- YMo2W2Cu3O12 (C2/m): DFT-PBEsol (remark: doubtful) energy of mixing from YW4Cu3O12 and YMo4Cu3O12 in the Im-3 structure -10.42 meV/atom
- Nb5VCr2 (C2): DFT (r2SCAN) energy of formation 0.14 eV/atom
- CdGeN2 (I-42d), (110) surface, 6.9 Å film: hybrid DFT (HSE06) electron affinity 4.12 eV
- MgCdZn2Se4 (Cm): GW (G₀W₀@r2SCAN) calculated widest gap near the Fermi level 2.425 eV, calculated gap between filled and empty levels 2.425 eV
- HfZrTa4 (F-43m), neutral Hf-on-Zr antisite, 24-atom cell, from the pure elements: DFT (r2SCAN) defect formation energy 0.01 eV
- rhombohedral LaCuO3, Hg incorporated on the Cu sublattice, 1 in 8: r2SCAN+SOC density of states within about 0.4 eV of the Fermi level 0.250 states/eV per atom
- NbSi4C5 (P3m1): hybrid DFT (HSE06) density of states within about 0.4 eV of the Fermi level 0.176 states/eV per atom
- TiMoSn (I4/mmm): SevenNet-0 (machine-learned potential) shear modulus (Hill average) 20.95 GPa, Young's modulus (Hill average) 59.41 GPa, elastic constant C11 157.4 GPa, elastic constant C12 87.96 GPa, elastic constant C13 113.0 GPa, elastic constant C33 140.2 GPa
- NiTe2V2O10 (P-1), neutral O vacancy (next to 1 Ni and 2 Te), 30-atom cell: DFT-PBEsol mean outward shift of the defect site's first shell of neighbours 0.007 Å, largest shift of a host atom 0.313 Å
- CaMnIrGe2 (I-4m2), (100) surface, 4.0 Å film: HISS (remark: doubtful: it includes the strain energy of another functional's geometry) surface energy 1.07 J/m2
- Ga6PAs5 (C2), (100) surface, 11.9 Å film: hybrid DFT (HSE06) surface energy 0.67 J/m2
- AsNF2 (Cmc21): HSE06+D3 density 3.382 g/cm³, mean distance to the nearest neighbour 1.705 Å, lattice constant a 8.815 Å, lattice constant b 5.529 Å, lattice constant c 5.115 Å, mean distance from As to its 4 nearest neighbours 1.707 Å
- Cd3STe2 (Imm2), neutral S vacancy, 30-atom cell, from the pure elements: DFT (r2SCAN) defect formation energy 2.86 eV
- CoPtNi2 (P4mm), (110) surface, 3.7 Å film: DFT (r2SCAN) density of states within about 0.2 eV of the Fermi level 1.136 states/eV per atom, spin polarisation near the Fermi level -67.87 %, largest spin moment on one atom 2.148 μB
- ScNi3Ga2 (P63/mmc), (10-10) surface, 3.5 Å film: SCAN+rVV10 density of states within about 0.2 eV of the Fermi level 0.687 states/eV per atom
- GeO2 (Ima2), neutral Cu interstitial, 36-atom cell, Ge-rich: r2SCAN+rVV10 defect formation energy 2.67 eV